First-principles data

At the r²SCAN on r²SCAN+rVV10 geometries level, the reaction Si-N + CH3OH → Si-OCH3 + H-N of one molecule with one Si-N bond in non-crystalline SiBCN with 8 atom % H (represented by Si28B24N54C8H10) (at one 1.78 Å bond picked as typical, with the attacked Si bonded to 4 N, and the leaving N to 3 Si at angles of 111° and 122° to the bond) (remark: barely checked against measurements; the glass is a bond-switching model; other bonds change too; this glass's gap and easiest reactions may be those of defects; probably about 0.2 eV too low, to judge by coupled cluster on molecules) shows an energy of the transition state with respect to the separated reactants (free molecule and glass) of 2.64 eV and an E_TS − E(lowest state of the molecule beside the bond) of 0.87 eV.
At the r²SCAN+rVV10//rev-vdW-DF2 level, the reaction H2* → 2 H* on Si-terminated MnP-type RhSi(011) (axes b < a < c) precovered with 15.2 H per nm² (1.58 nm² cell) (remark: not checked against measurements) shows an energy of reaction with all species adsorbed separately of 0.08 eV.
At the r²SCAN+rVV10 level, a C atom (bonded to H, 2 C and Ni, and to Mo of the surface; one of 2 alike) of intact adsorbed NiCp2 on uncovered (110) face of molybdenum (coverage 0.89 per nm²) (remark: partly dissociated, with a bond stretched by over 18%; at best metastable, as a reacted form is lower) shows a d_C-H of 1.10 angstrom, a smallest bond length d(C–C) of 1.49 angstrom, a max. C-C bond distance of 1.51 angstrom, a d_C-Ni of 2.11 angstrom, a r(C_ads–Mo_surf) of 2.27 angstrom and a z − z(top heavy atom of the adsorbate-free surface) of 2.2 angstrom.
According to r²SCAN, an O atom (bonded to 3 Ga; 2.95 Å from the defect) at an O vacancy (charge 0; the missing O was bonded to 1 In and 3 Ga; nearest metals Ga at 1.6 Å, Ga at 1.7 Å, Ga at 2.3 Å, In at 2.7 Å and Ga at 3.2 Å) in amorphous In-Ga oxide (In:Ga = 1:2) (remark: such values missed their lab check; a learned potential made the glass) has a C_Q(¹⁷O) of 5.59 MHz and a quadrupolar asymmetry parameter η_Q of 0.11.
At the r²SCAN+rVV10 with HSE06 band edges level, the point defect Co_{Bi} in rhombohedral Bi2Se3 (space group R-3m) (in the growth that favours it most, with chemical potentials relative to the elements of -0.26 eV for Co and -0.43 eV for Bi) (remark: not checked against measurements) shows a formation energy at the VBM for charge state +3 of 1.88 eV, a formation energy at the VBM for charge state +2 of 1.66 eV, a formation energy at the VBM for charge state 0 of 1.42 eV, a formation energy at the VBM for charge state -1 of 1.48 eV, a formation energy at the VBM for charge state -2 of 2.67 eV and a formation energy with the Fermi level at midgap of 1.08 eV.
According to transition-state theory on rev-vdW-DF2//r²SCAN+rVV10, the etch step *PH + HCl(g) → Cl (on 2 In) + *PH-H (HCl splitting its H-Cl bond) on InP(100) 2×2 reconstruction with one H per surface P dimer (1.39 nm² cell) (remark: not checked against measurements) has a log10 of the reaction rate per free site (s⁻¹) from the gas at 1 Torr and 25 °C of -0.1, a log10 of the reaction rate per free site (s⁻¹) from the gas at 1 Torr and 250 °C of 1.3, a log10 of the reaction rate per free site (s⁻¹) from the gas at 1 Torr and 600 °C of 2.1, a log10 of the unimolecular rate constant in s⁻¹ at 25 °C, adsorbed state to transition state of 3.6, a log10 of the unimolecular rate constant in s⁻¹ at 250 °C, adsorbed state to transition state of 7.3 and a log10 of the unimolecular rate constant in s⁻¹ at 600 °C, adsorbed state to transition state of 9.3.
According to r²SCAN, substitutional N on the O site near the interface of SiO2 on the polar faces of GaN (2.6 Å into the amorphous SiO2 from interface 2, the N face, (000-1), of GaN against SiO2, at a site bonded to 2 Si) (remark: one site in one model; the same calculation in HSE06 missed its lab check) has a (+1/0) charge transition level above the VBM of GaN of 0.52 eV and a (0/-1) charge transition level above the VBM of GaN of 1.60 eV.
At the rev-vdW-DF2 level, the band of the Si-Cl stretch of Cl bonded to Si (one mode per cell) at the reacting site after the step HfCl4 → HfCl3* + Cl* on clean p(2×2)-reconstructed Si(100) surface with asymmetric dimers (1.2 nm² cell) (remark: the product may have lower forms) shows a harmonic frequency ω of 503 1/cm.